First-principles data

With HSE06, we obtain for Y-site Ti (Ti_Y) in cubic Y₂O₃ [Ia3̄, no. 206] (charge +2, spin 1/2, on the Y site with 6 O at a mean 2.28 Å, about C1 symmetry, nucleus: Ti with 5 O at 1.85 to 2.13 Å, part of the defect, 2.93 Å from the atom with the most spin) a spin-up minus spin-down electron count in the atom's Voronoi cell of -0.016 electrons, a s-projected spin magnetization within the atom's PAW sphere of -0.001 electrons, a p-orbital spin population in the atom's PAW sphere of -0.002 electrons and an atomic d spin population ρ_d (PAW sphere) of -0.014 electrons.
With DD-PBE0 on HSE06 geometries, we obtain for the Nb–N complex (Nb_Hf–Nᵢ) in baddeleyite-type HfO₂ (charge -1, spin 1/2, about C1 symmetry, nucleus: Nb with 7 O at 2.00 to 2.33 Å and 1 N at 2.10 Å, part of the defect and with the most spin) (remark: this charge is never the stable one) a spin-up minus spin-down electron count in the atom's Voronoi cell of 0.789 electrons.
With DD-PBE0 on HSE06 geometries, we obtain for Mg on Ga's site next to a vacancy of P in zinc-blende GaP [F-43m] (charge -1, spin 1/2, about Cs symmetry, nucleus: P with 4 Ga at 2.35 to 2.38 Å, 5.85 Å from the atom with the most spin, mean of 2 alike) a spin-up minus spin-down electron count in the atom's Voronoi cell of 0.034 electrons.
Calculations on the C–N complex (C_Ge–N_Ge) in Ge-I (at the measured lattice, charge 0, spin 1/2, about C3v symmetry, nucleus: Ge with 4 Ge at 2.45 Å, 5.78 Å from the atom with the most spin, mean of 3 alike) with PBEsol on HSE06 geometries yield a spin-up minus spin-down electron count in the atom's Voronoi cell of 0.012 electrons.
Calculations on the Ag–H complex (Ag_Si–Hᵢ) in diamond cubic Si (charge 0, spin 1, about C3v symmetry, nucleus: Ag with 1 H at 1.96 Å and 3 Si at 2.43 to 2.44 Å, part of the defect, 2.43 Å from the atom with the most spin) with HSE06 (remark: not fully relaxed) yield a spin-up minus spin-down electron count in the atom's Voronoi cell of 0.260 electrons, a s-projected spin magnetization within the atom's PAW sphere of -0.007 electrons, a p-orbital spin population in the atom's PAW sphere of 0.058 electrons, an atomic d spin population ρ_d (PAW sphere) of 0.032 electrons and a f component of the site's PAW-sphere spin magnetisation of 0.001 electrons.
With DD-PBE0 on HSE06 geometries, we obtain for the Ga–Ta complex (Ga_Sn–Ta_Sn) in rutile SnO₂ (charge +1, spin 1/2, about Cs symmetry, nucleus: Sn with 6 O at 2.03 to 2.21 Å, 2.21 Å from the atom with the most spin) a spin-up minus spin-down electron count in the atom's Voronoi cell of -0.006 electrons.
Calculations on O-site Te (Te_O) in monoclinic Ga₂O₃ (charge +1, spin 1/2, on the O site with 3 Ga at a mean 1.91 Å, about Cs symmetry, nucleus: Te with 4 Ga at 2.51 to 3.11 Å and 2 O at 2.74 Å, part of the defect and with the most spin) with DD-PBE0 on HSE06 geometries (remark: this charge is never the stable one) yield a spin-up minus spin-down electron count in the atom's Voronoi cell of 0.562 electrons.
With HSE06, we obtain for Cl on C's site next to interstitial F in 4H-SiC [P63mc] (4H polytype, charge -1, spin 1/2, on the hexagonal site of C, about C1 symmetry, nucleus: F with 1 Si at 1.77 Å, part of the defect, 2.84 Å from the atom with the most spin) a spin-up minus spin-down electron count in the atom's Voronoi cell of 0.004 electrons.